r²SCAN predicts that LaMo2Si2C in #123 has a B_0 of 174 GPa. r2SCAN+U predicts that Ca2La2Ni2O7 in #12 has a magnetic moment per atom of 0.00 μB/atom.